{"compound": "KSn2AsBr2", "space_group": "P-6m2, No. 187", "system": "strained +3.6% in shear between [0001] and [11-20]", "method": "GGA-PBE", "energy relative to the unstrained cell [meV/atom]": 2.140, "shear stress [GPa]": 0.582}
{"compound": "GaAlP2", "space_group": "P-4m2, No. 115", "system": "+0.5% isotropic strain within the (001) plane", "method": "GGA-PBE", "strain normal to the (001) plane [%]": -0.456}
{"compound": "CdAgZn2", "space_group": "Fm-3m", "method": "MACE-MPA-0 (machine-learned potential)", "volume [Å³ per atom]": 17.2}
{"compound": "Cd2BiAsSe6", "space_group": "P31m, No. 157", "method": "DFT-LDA", "remark": "doubtful: it includes the strain energy of another functional's geometry", "energy of formation [eV per atom]": -0.12}
{"compound": "Ag2CO3", "space_group": "C2/m", "experimental value": "Ag2CO3 (monoclinic, P21/m): band gap = 2.5 eV", "method": "HSE06@PBE", "theoretical band gap [eV]": 1.91}
{"compound": "HfTaSi4", "space_group": "Amm2, No. 38", "method": "r²SCAN", "remark": "doubtful: it includes the strain energy of another functional's geometry", "energy of formation [eV per atom]": -0.38}
{"compound": "Li2TaNbSe6", "space_group": "R3, No. 146", "method": "SevenNet-0 (machine-learned potential)", "shear modulus (Hill average) [GPa]": 6.42, "Young's modulus (Hill average) [GPa]": 18.13, "elastic constant C11 [GPa]": 57.11, "elastic constant C12 [GPa]": 17.98, "elastic constant C13 [GPa]": 23.45, "elastic constant C33 [GPa]": 61.59}
{"compound": "Zr5TiN6", "space_group": "Pmmm, No. 47", "system": "-1% isotropic strain within the (001) plane", "method": "GGA-PBEsol", "theoretical band gap [eV]": 0.00}